Computed values

K2SrIn7 [Cmcm, orthorhombic], K 2p photoelectron line, reference: potassium, in space group 229; r²SCAN; core-level binding energy referenced to the Fermi level 293.41 eV; core-electron binding energy shift (ΔCEBE) -1.19 eV; initial-state CLS -1.12 eV; final-state part of the XPS binding energy shift -0.07 eV